Formula, Case, Method, Remark, Result
(101) surface of α-cristobalite SiO2 with 4.9 Q³ silanols/nm², "band of the bend of OH bonded to Si (2 modes per cell) at the reacting site after the step O-H* + Si(nPr)Cl3 → O-Si(nPr)Cl2* + HCl, cell area 1.6 nm²", PBEsol, "not checked against measurements; the product may have lower forms; less sure, as it couples to atoms that were held; rough, from few k-points", "infrared intensity per cell, sum of the two in-plane polarizations 93 km/mol"
"dimerized Si(100) slab (2×1 reconstruction, one terminal H per dimer atom)", "band of the bend of SiH bonded to three Si (4 modes per cell) at the reacting site before the step Si-H* + HfI4 → Si-HfI3* + HI, cell area 1.2 nm²", PBEsol, not checked against measurements, absolute IR intensity A per cell (E-field perpendicular to the surface) 0.3 km/mol